Sc2Ru6B (space group Fm-3m) by DFT (r2SCAN) -> mean atomic volume 14 Å³ per atom